DFT results

When Cu substituting for Hg in CdHgOSe (Pca21) (1 in 8) is calculated with r2SCAN, the density of states N(E) averaged over approximately E_F ± 0.4 eV is 0.180 states/eV per atom, the spin polarization near the Fermi level is -20.92 %, the net spin magnetization integrated over the cell is 1.029 μB and the largest local magnetic moment (spin contribution) is 0.397 μB.
Experiment gives UPb3 (Pm-3m) a = 4.787 Å (AuCu3 type, X-ray diffraction). We ran PBEsol on AuCu3-type UPb₃ (Pm-3m) (remark: not the ground state) and found that its lattice parameter a is 4.731 Å.
When a (110) film of MgSc3Ir2 (about 9 Å thick (on the ordered crystal's own axes)) is calculated with PBEsol (remark: doubtful), the density of states N(E) averaged over approximately E_F ± 0.2 eV is 0.842 states/eV per atom.
We ran TPSS on CrAsTe (100) (Pca2₁) (12.6 Å film) and found that its largest local magnetic moment (spin contribution) is 3.168 μB.
When Ta₃Nb₄Rh (110) (P4/mmm) (9.2 Å film) is calculated with HISS (remark: doubtful: it includes the strain energy of another functional's geometry), the surface energy σ is 2.6 J/m².
We ran r2SCAN on a (0001)-oriented film of Ru₄Co (about 11 Å thick ({111} on the underlying cubic axes), with Ir for the outermost Ru) (remark: doubtful) and found that its work function is 5.4 eV.
We ran r2SCAN on LuCoH₃ (100) (Cmcm) (3.5 Å film) and found that its separation of the film's two opposite outermost atomic planes is 2.522 Å and its minimum atomic pair distance r_min is 1.579 Å.
When Zr₆TiBi₂ (P-62m) is calculated with LDA, the density of states N(E) averaged over approximately E_F ± 0.4 eV is 0.810 states/eV per atom.
When MgCd₂STe₂ (P3m1) is calculated with PET-MAD-S 1.6+D3(BJ) (machine-learned potential), the minimum optical phonon frequency ω_min at the Γ point (imaginary modes negative) is 29.62 cm-1.
We ran HSE06 on the neutral Oᵢ defect in Mg₂FeO₄ (Fddd) (28-atom cell) and found that its density of states N(E) averaged over approximately E_F ± 0.4 eV is 0.120 states/eV per atom, its spin polarization near the Fermi level is 100 %, its net spin magnetization integrated over the cell is 16 μB and its largest local magnetic moment (spin contribution) is 3.831 μB.
When Ag₄Cu (110) (I4/m) (13.4 Å film) is calculated with HSE12, the work function is 4.0 eV.
When the neutral K_{Ag} defect in KMgAgSe₂ (Cmme) (30-atom cell) is calculated with r2SCAN, the average displacement of first-nearest-neighbor atoms away from the defect site is 0.546 Å and the maximum atomic displacement in the host lattice is 0.582 Å.
We ran r2SCAN+rVV10 on the neutral V_{Te} defect (site 2 of 2) in ordered PtS₀.₂₅Se₁.₂₅Te₀.₅ (Pm) (24-atom cell, from the pure elements) (remark: doubtful: it includes the strain energy of another functional's geometry) and found that its formation enthalpy is 2.0 eV.
When Ni₈Sb (101) (I4/mmm) (12.9 Å film) is calculated with PBEsol, the density of states N(E) averaged over approximately E_F ± 0.2 eV is 1.513 states/eV per atom, the spin polarization near the Fermi level is -50.12 % and the largest local magnetic moment (spin contribution) is 0.434 μB.
When Y₆NiSiGe (P-6) is calculated with r2SCAN, the E_form is -0.5 eV atom⁻¹.
We ran r2SCAN on the I_{S} defect (site 2 of 2) in Sc₆Ge₂PS₃ (P-1) (1 in 9) and found that its substitution energy E_sub is 2.9 eV.
We ran r2SCAN on a neutral Ti vacancy in TiCr2Mn (F-43m) (32-atom cell) (remark: doubtful: the cells may be in different spin or electronic states, so their differences needn't come from the stated change) and found that its density of states N(E) averaged over approximately E_F ± 0.4 eV is 0.673 states/eV per atom and its net spin magnetization integrated over the cell is 9.498 μB.
We ran r2SCAN+SOC on PdCuIn₄ (100) (I422) (9.9 Å film) (remark: doubtful) and found that its density of states N(E) averaged over approximately E_F ± 0.2 eV is 0.401 states/eV per atom.
When Rh₂Co (P-3m1) is calculated with PBEsol, the elastic stiffness constant C13 is 139.7 GPa, the elastic stiffness constant C33 is 511.1 GPa, the elastic stiffness constant C44 is 128.2 GPa, the largest local magnetic moment (spin contribution) is 1.753 μB, the ν (Hill average) is 0.266 and the aggregate compressional wave velocity V_P is 6.356 km/s.
When the Sb_{Se} defect (next to 3 Cd and 1 Mg) in ordered Mg₀.₁₂₅Cd₀.₇₅Zn₀.₁₂₅Se (P-42m) (1 in 16) is calculated with r2SCAN (remark: doubtful), the substitution energy E_sub is 2.6 eV.
We ran HSE06 on TaNb₂W₂Mo (100) (Cmmm) (9.6 Å film) and found that its density of states N(E) averaged over approximately E_F ± 0.2 eV is 0.924 states/eV per atom.
We ran r2SCAN+D3(BJ) on the neutral V_{Se} defect (next to 2 Hf and 1 Zr) in ordered Hf₀.₅Zr₀.₅Se₁.₅Te₀.₅ (C2/m) (36-atom cell, from the pure elements) and found that its formation enthalpy is 3.4 eV.
When the (100) surface of SnHg3S4 (I-42m) (15.0 Å film) is calculated with PBEsol, the surface energy σ is 0.3 J/m².
We ran r2SCAN+SOC on Ag₂GeSTe₂ (Cmc2₁) (remark: doubtful: it includes the strain energy of another functional's geometry) and found that its E_form is -0.1 eV atom⁻¹.
We ran r2SCAN on Ga substituting for Al in Hf3RhCu2Al3 (P31m) (1 in 9) and found that its substitution energy E_sub is 0.1 eV.
We ran PET-OMat-S (machine-learned potential) on the (11-20) surface of CuInSn (R-3m) (4.5 Å film) and found that its surface energy σ is 0.5 J/m².
When Ir₂CoPt (110) (P4mm) (3.8 Å film) is calculated with vdW-DF-C09, the density of states N(E) averaged over approximately E_F ± 0.2 eV is 1.617 states/eV per atom, the spin polarization near the Fermi level is -18.39 % and the largest local magnetic moment (spin contribution) is 1.580 μB.
When Ba₇GaBi₂O₂ (I4/mmm) is calculated with PBEsol, the volume is 34 Å^3/atom.
When Y2PdCu3Ga4 (P-4m2) is calculated with r2SCAN, the density of states N(E) averaged over approximately E_F ± 0.4 eV is 0.458 states/eV per atom.
When K substituting for Ba in BaCuGe3 (I4mm) (1 in 5) is calculated with r2SCAN (remark: doubtful), the substitution energy E_sub is 1.5 eV.
When ordered Ga₀.₅Al₀.₅As₀.₅Sb₀.₅ (010) (Cm) (13.3 Å film) is calculated with LDA (remark: doubtful: it includes the strain energy of another functional's geometry), the surface energy σ is 0.6 J/m².
We ran r2SCAN+D3(BJ) on Ba₂Si (001) (Pnma) (10.0 Å film) and found that its surface energy σ is 0.5 J/m².